scheelite-type CaWO$_4$, point defect $\mathrm{Bi_{Ca}}$, 12.5% Bi-doped | DFT-LDA | total magnetization of the cell: 1.004 μB | maximum atom-resolved spin moment: 0.248 μB
Co4 In1 Mn1 in F-43m, cubic, neutral point defect $\mathrm{V_{In}}$, supercell of 24 atoms | DFT (r2SCAN) (remark: doubtful) | total magnetization of the cell: 43.78 μB
Al4 As1 P3 in Amm2, orthorhombic, neutral point defect $\mathrm{V_{P}}$ (site 1 of 4), supercell of 32 atoms | vdW-DF-C09 (remark: doubtful) | total magnetization of the cell: 0.962 μB
Cs3 K1 S2 in P-4m2, tetragonal, neutral point defect $\mathrm{V_{K}}$, supercell of 24 atoms | DFT (PBEsol) | total magnetization of the cell: 0.969 μB | maximum atom-resolved spin moment: 0.149 μB
Al1 Fe2 Ge1 in Fm-3m, cubic, point defect $\mathrm{Co_{Fe}}$, 1/16 substitution | DFT (PBEsol) (remark: doubtful) | total magnetization of the cell: 0.000 μB
wurtzite-stannite Ag$_2$HgSnSe$_4$, point defect $\mathrm{Mo_{Ag}}$, 1/8 substitution | PBEsol+SOC | total magnetization of the cell: 0.995 μB | maximum atom-resolved spin moment: 0.622 μB | largest orbital moment magnitude on any atom: 0.024 μB
Ni1 Pt7 in Fm-3m, cubic, neutral point defect $\mathrm{B_{i}}$, supercell of 32 atoms | TM (remark: doubtful) | total magnetization of the cell: 6.349 μB
Cl3 Mo1 O1 in C2, monoclinic, neutral point defect $\mathrm{V_{Cl}}$ (site 1 of 3), supercell of 30 atoms | SCAN0 | total magnetization of the cell: 7 μB
Pb1 Sr3 Te4 in Pmmm, orthorhombic, neutral point defect $\mathrm{H_{i}}$, supercell of 32 atoms | DFT (r2SCAN) | total magnetization of the cell: 1 μB | maximum atom-resolved spin moment: 0.348 μB
Sr2CrNbO6 in C2/m, F substituting for O (5-fold site), 1 in 18 | N12 (remark: not the ground state) | total magnetization of the cell: 7.999 μB | maximum atom-resolved spin moment: 2.478 μB
alpha-cristobalite GeO2 in P41212, Ag substituting for Ge, 1 in 8 | LDA+U | total magnetization of the cell: 1 μB | maximum atom-resolved spin moment: 0.170 μB
Ba3HfSn2O9 in P-3m1, V substituting for Sn, 1 in 6 | vdW-DF-cx | total magnetization of the cell: 1 μB | maximum atom-resolved spin moment: 0.939 μB